1. Cu Σ5 (001) twist GB (fcc) with S, lowest-energy site, one solute atom per 0.64 nm²: r²SCAN minimum S-Cu distance from the solute 2.32 Å, Bader charge of the S solute -0.78 e, site volume of the S solute from Voronoi tessellation 11.9 Å³